{"compound": "V2Ni6Pd", "space_group": "C2/m", "method": "r2SCAN meta-GGA", "permittivity at 633 nm (ε1)": -8.1, "permittivity at 633 nm (ε2)": 56}
{"compound": "Rb2LiInBr6", "space_group": "Fm-3m", "method": "r2SCAN+rVV10", "electron density of states mass [m_e]": 0.38, "effective density of conduction states at 300 K [per cm³]": 5.8e+18, "distance to the next conduction band [eV]": 2.93, "hole mass [m_e]": 1.5, "hole density of states mass [m_e]": 6.0, "effective density of valence states at 300 K [per cm³]": 3.7e+20}
{"compound": "Al2RhY", "space_group": "Cmcm", "method": "r2SCAN meta-GGA", "width of hyperbolic range [eV]": 0.00, "mean interband ε2 from 800 to 2500 nm": 30}
{"compound": "Re2CoSr4O12", "space_group": "R-3m", "method": "r2SCAN+U", "electron mass (in the ab plane) [m_e]": 1.9, "electron mass (along c) [m_e]": 5.3}
{"compound": "MoCrAcO6", "space_group": "P312", "method": "r2SCAN+U", "mean Bader charge (Cr) [e]": 1.89, "mean Bader charge (Ac) [e]": 2.43, "mean Bader charge (Mo) [e]": 2.92, "mean Bader charge (O) [e]": -1.21}
{"compound": "Rb2AgPbCl6", "space_group": "P21/c", "method": "r2SCAN+rVV10", "mean Bader basin volume (Rb) [Å³]": 29.1, "mean Bader basin volume (Ag) [Å³]": 16.9, "mean Bader basin volume (Pb) [Å³]": 20.7, "mean Bader basin volume (Cl) [Å³]": 32.2}
{"compound": "InSeBr (indium selenide bromide)", "space_group": "C2/m", "method": "r2SCAN+rVV10 shifted to the HSE06 gap", "calculated onset above band gap [eV]": 0.13, "onset of direct absorption at 10 per μm [eV]": 3.52, "direct absorption at 589 nm [per μm]": 0.00, "efficiency of an ideal solar cell 0.5 μm thick by direct absorption [%]": 13.4}
{"compound": "Au4LaSb", "space_group": "F-43m", "method": "r2SCAN meta-GGA", "electrons per atom (filled shells, Sb 5s)": 1.8, "band centre from the Fermi level (filled shells, Sb 5s) [eV]": -8.99, "electrons per atom (filled shells, Sb 5p)": 3.6, "band centre from the Fermi level (filled shells, Sb 5p) [eV]": -2.73}
{"compound": "RhNi5Cr2", "space_group": "Immm", "method": "r2SCAN meta-GGA", "reflectance (450 nm) [%]": 60, "reflectance (550 nm) [%]": 64, "reflectance (633 nm) [%]": 65, "reflectance (650 nm) [%]": 65}
{"compound": "AgCu2CaAs2", "space_group": "P-3m1", "method": "r2SCAN meta-GGA", "electrons per atom (filled shells, Cu 3d)": 9.7, "band centre from the Fermi level (filled shells, Cu 3d) [eV]": -2.92, "electrons per atom (filled shells, Ag 4d)": 9.9, "band centre from the Fermi level (filled shells, Ag 4d) [eV]": -4.45, "electrons per atom (filled shells, As 4s)": 1.7, "band centre from the Fermi level (filled shells, As 4s) [eV]": -11.05}
{"compound": "PbRb2Cl2F4", "space_group": "I4/mmm", "method": "r2SCAN+rVV10", "mean Bader charge (Rb) [e]": 0.91, "mean Bader charge (Pb) [e]": 2.25, "mean Bader charge (Cl) [e]": -0.59, "mean Bader charge (F) [e]": -0.72}
{"compound": "GaCuTi2", "space_group": "P4/mmm", "method": "r2SCAN meta-GGA", "colour CIELAB (L*)": 75, "colour CIELAB (a*)": 1, "colour CIELAB (b*)": -2, "colour CIELAB (C*)": 2}
{"compound": "Tl4SF2", "space_group": "Cmcm", "method": "r2SCAN+rVV10", "mean Bader charge (Tl) [e]": 0.66, "mean Bader charge (S) [e]": -1.01, "mean Bader charge (F) [e]": -0.82}
{"compound": "Ag4Pd2Ca3", "space_group": "C2/m", "method": "r2SCAN meta-GGA", "reflectance (450 nm) [%]": 45, "reflectance (550 nm) [%]": 55, "reflectance (633 nm) [%]": 66, "reflectance (650 nm) [%]": 68}
{"compound": "NiBaF5", "space_group": "P212121", "method": "r2SCAN+U shifted to the HSE06 gap", "refractive index at 589 nm (along a)": 1.73, "refractive index at 589 nm (along b)": 1.68, "refractive index at 589 nm (along c)": 1.74}
{"compound": "BaAs3", "space_group": "C2/m", "method": "r2SCAN+rVV10", "states at the Fermi level per eV per atom of its element (Ba 5d)": 0.034, "states at the Fermi level per eV per atom of its element (As 4s)": 0.006, "states at the Fermi level per eV per atom of its element (As 4p)": 0.056}